Task: estimate the ωB97X-D3(BJ) result for the gas-phase ligand exchange W((CH3)3CN)2(N(CH3)2)2 + AlH3 → WH((CH3)3CN)2(N(CH3)2) + AlH2(N(CH3)2).
Answer: R_W–N (reacting bond in reactant 1) 1.97 Å, W–N Mayer bond order in the first reactant (reacting bond) 1.06, q(W) (Hirshfeld, reactant 1) 0.65 e, Al–H bond length (reacting bond, second reactant) 1.59 Å, Mayer bond order of the reacting Al-H bond in the second reactant 0.95 and q(Al) (Hirshfeld, second reactant) 0.49 e